r2SCAN+rVV10 run on IrRuTe6 (space group P-1, No. 2) finished: N(E_F) with SOC = 0.48 per eV per atom
r2SCAN run on VRhIrZn (space group F-43m) finished: N(E_F) with SOC = 0.87 per eV per atom, E_coh with spin-orbit coupling = 4.89 eV per atom
r2SCAN+rVV10 run on BaPtAs2 (space group P2/m) finished: N(E_F) with SOC = 0.11 per eV per atom
r2SCAN run on Cu2MnSbS4 (space group I-42m) finished: N(E_F) with SOC = 0.23 per eV per atom